Formula; Symmetry; Theory; Result
Ti2MnFeRuCu; P4/nmm; r²SCAN; "ρ 7.57 g cm⁻³; signed distance to the hull of all other phases (positive above) 33 meV/atom; crystal binding energy relative to isolated atoms 4.94 eV per atom; density of states at the Fermi level 0.45 per eV per atom"
TiTaFe6; R-3m; r²SCAN; "ρ 8.90 g cm⁻³; signed distance to the hull of all other phases (positive above) 88 meV/atom; crystal binding energy relative to isolated atoms 5.10 eV per atom; density of states at the Fermi level 0.61 per eV per atom"
SrW3; P21/m; r²SCAN; "ρ 12.46 g cm⁻³; signed distance to the hull of all other phases (positive above) 358 meV/atom; crystal binding energy relative to isolated atoms 6.07 eV per atom; density of states at the Fermi level 0.60 per eV per atom"
MnTi2GeO6; P-31m; r2SCAN+U; "ρ 4.24 g cm⁻³; signed distance to the hull of all other phases (positive above) 345 meV/atom"
Bi2RuO5; P21/c; r2SCAN+rVV10; "ρ 9.73 g cm⁻³; signed distance to the hull of all other phases (positive above) 50 meV/atom; crystal binding energy relative to isolated atoms 4.51 eV per atom; density of states at the Fermi level 0.20 per eV per atom"
TaV2Al; P4/mmm; r²SCAN; "ρ 8.25 g cm⁻³; crystal binding energy relative to isolated atoms 5.44 eV per atom; density of states at the Fermi level 0.462 per eV per atom"
Cu2VS2; P2/m; r2SCAN+rVV10; "ρ 4.92 g cm⁻³; signed distance to the hull of all other phases (positive above) 355 meV/atom; crystal binding energy relative to isolated atoms 4.26 eV per atom; density of states at the Fermi level 0.26 per eV per atom"
Hf2PS2; P-3m1; r2SCAN+rVV10; "ρ 7.28 g cm⁻³; crystal binding energy relative to isolated atoms 6.24 eV per atom; density of states at the Fermi level 0.263 per eV per atom"
Be2InSi2N5; Pna21; r²SCAN; "ρ 4.51 g cm⁻³; signed distance to the hull of all other phases (positive above) 76 meV/atom; crystal binding energy relative to isolated atoms 5.39 eV per atom"
Sr2LaScO5; C2; r²SCAN; "ρ 5.27 g cm⁻³; signed distance to the hull of all other phases (positive above) 48 meV/atom; crystal binding energy relative to isolated atoms 6.26 eV per atom"
Mg3TiO5; R-3m; r²SCAN; "ρ 3.61 g cm⁻³; signed distance to the hull of all other phases (positive above) 6 meV/atom; crystal binding energy relative to isolated atoms 5.78 eV per atom"
La5Cr5O14; C2; r2SCAN+U; "ρ 6.67 g cm⁻³; signed distance to the hull of all other phases (positive above) 51 meV/atom"
K2CoO3; Cmme; r²SCAN; "ρ 2.83 g cm⁻³; signed distance to the hull of all other phases (positive above) 35 meV/atom; crystal binding energy relative to isolated atoms 3.96 eV per atom"
Sc6CoSb2; P-62m; GGA-PBEsol; "ρ 5.02 g cm⁻³; signed distance to the hull of all other phases (positive above) 16 meV/atom; density of states at the Fermi level 1.30 per eV per atom"
Re4Os5B; P-6m2; LDA; "ρ 21.47 g cm⁻³; signed distance to the hull of all other phases (positive above) 32 meV/atom; density of states at the Fermi level 0.56 per eV per atom"
Rb5ZnGeBr3; Pmma; r²SCAN; "ρ 3.22 g cm⁻³; signed distance to the hull of all other phases (positive above) 55 meV/atom; crystal binding energy relative to isolated atoms 2.52 eV per atom"